Simulation summary

Compound, Space group, Case, Method, Result
hexagonal Ta3V3Si2Ge, P-6, -, PBEsol, calculated band gap Eg 0.0 eV
MgPt2Ni, P4/mmm, "neutral Ni-on-Pt antisite, 32-atom cell, from the pure elements", PBEsol, formation energy E_f 0.8 eV
orthorhombic CdSn2S3, Imm2, "2D sheet, 1 layer", HSE06, electron affinity 3.1 eV
Zr12Ir2Te3Se, P-6, -, PET-OMat-S (machine-learned potential), formation energy -0.7 eV per atom